Q: What does DFT-PBEsol give for tetragonal BaHN in I4mm (remark: without LO-TO splitting)?
A: The highest zone-center phonon frequency is 3180 cm⁻¹.

Task: estimate the DFT-r2SCAN result for HfRhPt in Imm2 (on the lattice of TaRhPt).
Answer: mean distance to the nearest neighbour 2.750 Å and mean distance from the Hf site to its 12 nearest neighbours 2.795 Å

Task: estimate the DFT-PBEsol result for tetragonal ZnBeS2 in P-4m2 (under uniaxial strain of +3% in the [001] direction).
Answer: energy relative to the unstrained cell 3.890 meV/atom and uniaxial stress, positive in tension 2.727 GPa

Task: estimate the DFT-HSE06 result for KNa2AuS2 in Pnnm.
Answer: volume 28.5 Å³ per atom

Q: What does DFT (LDA) give for hexagonal In3Ir2Ti3 in P-62m?
A: The calculated band gap is 0.00 eV.

Q: What does DFT-PBEsol give for hexagonal Al5Ba in P6/mmm?
A: The density of states within about 0.2 eV of the Fermi level is 0.447 states/eV per atom, the Drude plasma energy (mean over directions) is 5.862 eV, the Drude plasma energy (in the basal plane) is 6.780 eV, the Drude plasma energy (along c) is 3.337 eV, the resistivity times mean free path, ρλ (mean over directions) is 12.62 10⁻¹⁶ Ω m² and the resistivity times mean free path, ρλ (in the basal plane) is 9.896 10⁻¹⁶ Ω m².

Task: estimate the optB86b-vdW result for TiVRu2Si4 in P4/mmm (on the lattice of TiVNi2Si4).
Answer: net magnetic moment 0.08 μB per atom

Q: What does DFT-PBEsol give for orthorhombic MgSiN2 in Pna21 (+1.6% biaxial strain in the (001) plane, other dimensions held)?
A: The energy relative to the unstrained cell is 7.424 meV/atom and the mean in-plane stress, positive in tension is 6.732 GPa.

Task: estimate the PET-OMat-S (machine-learned potential) result for rhombohedral AlGaSc3N5 in R3m.
Answer: shear modulus (Hill average) 58.92 GPa, Young's modulus (Hill average) 155.7 GPa, elastic constant C11 246.5 GPa, elastic constant C12 97.81 GPa, elastic constant C13 82.10 GPa and elastic constant C33 295.0 GPa

Q: What does DFT-HSE06 give for tetragonal GaScY in P4/nmm (keeping the YScSn lattice)?
A: The density of states within about 0.2 eV of the Fermi level is 0.787 states/eV per atom.

Q: What does DFT-PBEsol give for tetragonal Al2GaIn2N5 in I-4m2?
A: The bulk modulus is 170 GPa.

Task: estimate the AM05 result for tetragonal Pb2ZnCdAs4 in I-4 (keeping the MgZnPb2As4 lattice).
Answer: calculated band gap 0.00 eV

Task: estimate the DFT-HSE06 result for tetragonal Rh3Ti2Y in P4/mmm (remark: doubtful: it includes the strain energy of another functional's geometry).
Answer: formation energy -0.98 eV per atom

Q: What does PET-OMAD-S (machine-learned potential) give for rhombohedral V2TaC2 in R-3m?
A: The lowest optical phonon at the zone centre (negative if imaginary) is 151.2 cm⁻¹.

Q: What does TM give for cubic Ir3RuSr8 in Pm-3m (under uniaxial strain of +2% in the [111] direction)?
A: The density of states within about 0.4 eV of the Fermi level is 0.765 states/eV per atom, the energy relative to the unstrained cell is 0.722 meV/atom and the uniaxial stress, positive in tension is 0.411 GPa.

Task: estimate the DFT-r2SCAN result for wurtzite ZnTe ((0001) plane strained biaxially by +1.2%).
Answer: lattice constant a 4.365 Å, lattice constant c 7.054 Å, density 5.507 g/cm³, mean distance to the nearest neighbour 2.656 Å, shortest distance from Zn to its first shell of neighbours 2.656 Å and longest distance from Zn to its first shell of neighbours 2.666 Å
Experimentally, unstrained ZnTe (hexagonal high-temperature form, P63mc) has a = 4.31, c = 7.09 Å (high-temperature form, above 430 C). Experimentally, unstrained ZnTe (sphalerite, F-43m) has a density of 5645 kg/m³.

Task: estimate the DFT-HSE06 result for Mo3B4 in Immm.
Answer: density of states within about 0.2 eV of the Fermi level 0.338 states/eV per atom, shear modulus (Hill average) 202.2 GPa, Young's modulus (Hill average) 505.3 GPa, Poisson's ratio (Hill average) 0.250, longitudinal speed of sound in a polycrystal 8.547 km/s and transverse speed of sound in a polycrystal 4.936 km/s

Task: estimate the DFT-r2SCAN result for orthorhombic Sc3LuS3O4 in Amm2 (remark: doubtful: two programs disagree under PBEsol).
Answer: mean electron effective mass 0.43 electron masses

Task: estimate the AFQMC result for MgZnSe2 in R3m.
Answer: cohesive energy 3.222 eV/atom

Q: What does MACE-MPA-0 (machine-learned potential) give for hexagonal CuCo3Mo2 in P-6m2 (remark: without LO-TO splitting)?
A: The highest zone-center phonon frequency is 220 cm⁻¹.

Q: What does DFT-HSE06 give for half-Heusler HfIrSb in F-43m (remark: doubtful: it includes the strain energy of another functional's geometry)?
A: The formation energy is -1.18 eV per atom.

Q: What does PET-OMAD-S (machine-learned potential) give for Sc2Ti3N4 in P-3m1?
A: The formation energy is -1.85 eV per atom.

Task: estimate the DFT-PBEsol result for tetragonal V4Ta2ZrHfGe4 in I4mm.
Answer: lowest optical phonon at the zone centre (negative if imaginary) 85.08 cm⁻¹

Task: estimate the DFT-r2SCAN result for delafossite CoPdO2 (P = 2.5 GPa).
Answer: change in volume -1.088 %

Task: estimate the B3PW91 result for Pb3Zn3Se5Te in P3m1.
Answer: calculated smallest direct gap 2.078 eV

Task: estimate the MS2 result for cubic Cd3GeN in Pm-3m.
Answer: formation energy 0.55 eV per atom

Q: What does SevenNet-l3i5 (machine-learned potential) give for monoclinic Ca2N2S in C2/c (under uniaxial strain of -0.8% in the [010] direction) (remark: without LO-TO splitting)?
A: The highest zone-center phonon frequency is 1675 cm⁻¹.

Q: What does DFT-PBEsol give for tetragonal ZnRb2SiTe4 in I-42m?
A: The calculated band gap is 0.95 eV.

Q: What does PET-OMat-S (machine-learned potential) give for monoclinic ZnCuNi2 in C2/m?
A: The volume is 11.6 Å³ per atom.

Q: What does r2SCAN-L give for trigonal Sn2CuNiCo in P3m1 ((11-20) plane strained biaxially by +2%)?
A: The density of states within about 0.2 eV of the Fermi level is 0.603 states/eV per atom, the energy relative to the unstrained cell is 7.824 meV/atom and the mean in-plane stress, positive in tension is 3.789 GPa.

Task: estimate the DFT-PBEsol result for tetragonal Mg5S3Te2 in I-4m2.
Answer: lowest optical phonon at the zone centre (negative if imaginary) 37.22 cm⁻¹, mean electronic relative permittivity 4.931, long-wavelength refractive index (mean over directions) 2.221 and birefringence (extraordinary less ordinary index) 0.002

Task: estimate the DFT-HSE06 result for hexagonal Mg3Zn in P-6m2.
Answer: density of states within about 0.2 eV of the Fermi level 0.321 states/eV per atom and mean Fermi velocity 9.564 10⁵ m/s